We ran r2SCAN on hexagonal Be2Os3SiTa3 [P-62m] and found that its enthalpy of formation is -0.46 eV/atom. In experiments on MoCl3 (phase not stated), the formation enthalpy is -92.5 kcal/mol (298 K). When orthorhombic MoCl3 (molybdenum trichloride) [Pmmn] is calculated with r2SCAN+rVV10, the enthalpy of formation is -1.22 eV/atom. When orthorhombic Ca2MgP2 [Pmc21] is calculated with r2SCAN, the enthalpy of formation is -1.15 eV/atom. When orthorhombic F4FeLi [Cmmm] is calculated with PBE0, the enthalpy of formation is -2.80 eV/atom. We ran r2SCAN+U+rVV10 on monoclinic Br7Mn2W [C2/m] and found that its enthalpy of formation is -0.96 eV/atom. We ran r2SCAN+U on monoclinic GdTiNbO6 (gadolinium titanium niobate) [P21/c] and found that its enthalpy of formation is -3.43 eV/atom. We ran r2SCAN+U on BaMn2AcO6 [Fm-3m] and found that its enthalpy of formation is -2.77 eV/atom. When rhombohedral Li6Pt3Sn [R3m] is calculated with r2SCAN, the enthalpy of formation is -0.58 eV/atom.